{"formula": "WHf₂S₅Te", "sg": "P3m1, No. 156", "xc": "vdW-DF3-opt1", "remark": "doubtful", "density of states within about 0.2 eV of the Fermi level [states/eV per atom]": 0.286}
{"formula": "tantalum disulphide (TaS₂)", "sg": "R3̄m, No. 166", "case": "at a pressure of 6 GPa", "xc": "r²SCAN", "density of states within about 0.2 eV of the Fermi level [states/eV per atom]": 0.457, "mean Fermi velocity [10⁵ m/s]": 5.765}
{"formula": "Co₆Hf₂C", "sg": "Fm3̄m, No. 225", "case": "in the ferromagnetic phase", "xc": "r²SCAN", "density of states within about 0.2 eV of the Fermi level [states/eV per atom]": 0.296, "spin polarisation near the Fermi level [%]": -79.34, "largest spin moment on one atom [μB]": 0.487}
{"formula": "Hg₅SrP₄", "sg": "P3̄m1, No. 164", "xc": "TPSS", "density of states within about 0.2 eV of the Fermi level [states/eV per atom]": 0.247}
{"formula": "W2MoGa2", "sg": "P4/mbm", "case": "on the lattice of Ta2MoGa2", "xc": "r²SCAN", "density of states within about 0.2 eV of the Fermi level [states/eV per atom]": 0.664}
{"formula": "ZrSeTe", "sg": "P3m1, No. 156", "xc": "LDA", "density of states within about 0.2 eV of the Fermi level [states/eV per atom]": 0.235, "mean Fermi velocity [10⁵ m/s]": 3.613}
{"formula": "ZrTe2", "sg": "R-3m", "xc": "vdW-DF3-opt1", "density of states within about 0.2 eV of the Fermi level [states/eV per atom]": 0.290, "mean Fermi velocity [10⁵ m/s]": 4.456}
{"formula": "NbTi₃", "sg": "Pmmn, No. 59", "case": "[100]–[010] shear strain: +2.25%", "xc": "GGA-PBEsol", "density of states within about 0.2 eV of the Fermi level [states/eV per atom]": 1.295, "energy relative to the unstrained cell [meV/atom]": 0.724, "shear stress [GPa]": 0.611}